Computed values

formula, symmetry, case, functional, remark, result
reaction CH4* → CH3* + H* on Si-terminated PtSi(011) (axes b < a < c) precovered with 3.8 CH3 per nm², -, supercell area of 1.58 nm², optB88-vdW//rev-vdW-DF2, not checked against measurements, reaction energy with each species adsorbed separately -0.89 eV
amorphous SiO2 with 4.1 OH per nm², -, "etch step (*O)3SiF + HF(g) → (*O)2SiF2 + *OH (HF breaking the Si-O back bond), at a site where one Si atom starts bonded to F at 1.59, O at 1.60, O at 1.63, O at 1.63 Å, 1.45 nm² cell", r2SCAN+rVV10, "this method missed its lab check on barriers; one patch of a glass that a learned potential made; one site of one small amorphous model; the reference surface relaxed to a lower form; the surface is metastable, as it has a lower form", "activation energy E_a, referenced to the adsorbed state 1.29 eV"
rhodium metal, Fm-3m, "free-standing 3.08 nm thick (111) film, slab of 14 atomic layers, ordered H adlayer (8 atoms/nm²) on the top surface", r2SCAN, "not checked against measurements; magnetic here, unlike the bulk, perhaps spuriously", "adsorption energy per H atom relative to ½ H2 (negative = bound, no ZPE) -0.57 eV"
wurtzite beryllium oxide, P6_3mc, "F-on-O substitution (F_O), spin state with total moment 0 μB for defect charge -1 and 1 μB for defect charge -2", r2SCAN, "one charge is never the lowest (negative U); one charge would lose its carrier to a band; such barriers missed their lab check, and real ones can be far lower", "electron capture barrier E_b (classical, CCD, initial charge state q = -1) 0.48 eV"
surface reaction Hf(CH3)(a) → Hf(CH2)(a) + H(a) on the Si termination of HfSi(210) (unit cell axes b < c < a), -, -, optB88-vdW//rev-vdW-DF2, this method puts whole depositions too far uphill, reaction energy with each species adsorbed separately 0.51 eV
clean Si(100) with a buckled-dimer p(2×2) reconstruction, -, "reaction SiH2Cl2 → SiH2Cl* + Cl* (dissociative adsorption), cell area 1.18 nm²", transition-state theory on RPBE//r2SCAN+rVV10, r2SCAN+rVV10 missed its lab check on barriers; a barrierless path may exist, common logarithm of the reaction rate in s⁻¹ per open site under 1 Torr of reactant gas at 200 °C -2.2; common logarithm of the reaction rate in s⁻¹ per open site under 1 Torr of reactant gas at 300 °C -1.7; common logarithm of the reaction rate in s⁻¹ per open site under 1 Torr of reactant gas at 400 °C -1.3
amorphous oxide with a metal composition of In:Ga:Zn = 3:1:1, -, "O atom (bonded to 2 In and 1 Ga; 2.64 Å from the defect) at an O vacancy with one H 2.9 Å away (charge -1; as H on metal; the missing O was bonded to 2 In, 1 Ga and 1 Zn; the metals nearest to the vacant site are Ga at 1.4 Å, In at 2.0 Å, In at 2.2 Å, Zn at 2.4 Å and Ga at 3.2 Å)", LAK on r2SCAN geometries, "such values missed their lab check; a learned potential made the glass; the structure isn't a minimum in HSE06; it may ionize in a larger cell; metals trap two of the electrons, and in HSE06 such forms are almost never as stable as charge +1", ¹⁷O quadrupole coupling C_Q (eQV_zz/h) 4.22 MHz
2H-molybdenum disulphide, P6_3/mmc, "defect pair of a vacant S site and a C-on-S substitution (Va_S–C_S), 2H polytype, at the measured lattice, charge -1, Cs but nearly C3v symmetry, local vibrational mode: the highest of 3", HSE06, -, ν_harm 739 cm⁻¹
gaseous W(OSiH3)Cl4, -, -, ωB97X-D3(BJ), -, dipole moment 3.42 D
C2H5 adspecies on the Al termination of Ni2Al3(10-11), -, -, rev-vdW-DF2, this method missed its lab check, formation energy with CH4(g) and H2(g) as reference states 0.47 eV
hydrogenated a-SiC containing 42 atom % H (Si40C44H60 supercell), -, "reaction Si-H + HBr → Si-Br + H2 of one molecule with one Si-H bond, local environment of one 1.5 Å bond selected for an energetically low transition state: target Si linked to 1 H and 3 C, outgoing H to 1 Si", rev-vdW-DF2 on r2SCAN+rVV10 geometries, "barely checked against measurements; the glass is a bond-switching model; probably about 0.2 eV too low, to judge by coupled cluster on molecules", transition-state energy relative to the gas-phase molecule and pristine glass 0.39 eV
an O vacancy with added 2 H near the interface of amorphous SiO2 on amorphous InGaZnO4, -, 2.2 Å into the amorphous InGaZnO4 from interface 2, r2SCAN, one site in one model; the defect moves or rebonds away from this site; an unsure charge correction; a lower structure may be missing; the passivant doesn't stay bonded at the defect; a nearby site is lower; a lower state of another sort isn't counted; includes a wider rearrangement of the stack; not checked against measurements, "ΔE_pass relative to H2 molecules, E_F at mid-gap of a-InGaZnO4 (negative = exothermic) -3.07 eV"
gas-phase ion-pair formation e⁻ + SiCpCl3 → SiCl3⁻ + Cp⁺ + e⁻, -, -, CCSD(T)//ωB97X-D3(BJ), not checked against measurements, thermochemical threshold at 0 K 8.77 eV
"AlN(10-10) fully covered with Al-OH and N-H groups (one OH per top Al, one H per top N)", -, "Ti atom (in C6H18N3Ti; bonded to 3 N, and to O of the surface) of the adsorbed product of the step O-H* + Ti(NMe2)4 → O-Ti(NMe2)3* + HNMe2, areal coverage of 1.08 per square nanometer", r2SCAN ΔSCF on r2SCAN+rVV10 geometries, "not checked against measurements; the surface is metastable, as it has a lower form; the product may have lower forms; less sure for a transition metal in a compound", core-level Ti 2p3/2 binding-energy shift (relative to Ti bonded to 4 N in gaseous Ti(NMe2)4) 0.50 eV; initial-state part of the Ti 2p3/2 shift (relative to Ti bonded to 4 N in gaseous Ti(NMe2)4) 1.12 eV; final-state (screening) part of the Ti 2p3/2 shift (relative to Ti bonded to 4 N in gaseous Ti(NMe2)4) -0.62 eV
CuCl2 (001) surface, -, "reaction Cu(acnac)* + Cl* → Cu vacancy + CuCl(acnac)(g) (acnac = 4-iminopent-2-en-2-olate) at a top Cu atom (originally bonded to 4 Cl), 1.67 nm² supercell", r2SCAN+rVV10, not checked against measurements; a lower magnetic state may exist, energy change on desorption of the etch product 2.03 eV
HfAl2O5 (amorphous), -, "reaction Hf-O + HBr → Hf-Br + H-O of one molecule with one Hf-O bond, at one 2.96 Å bond picked as typical, with the attacked Hf bonded to 6 O, and the leaving O to 3 Al at angles of 74°, 77° and 136° to the bond, in the product", r2SCAN+rVV10, a learned potential made the glass; other bonds change too; the molecule falls apart with no barrier; the search may have missed a lower form, q_Bader(attacked Hf) 2.54 e; Bader charge q(O) of the leaving atom -1.53 e; net Bader charge on the reacting molecule's Br -0.68 e; atoms-in-molecules (AIM) net charge of the transferred hydrogen 0.60 e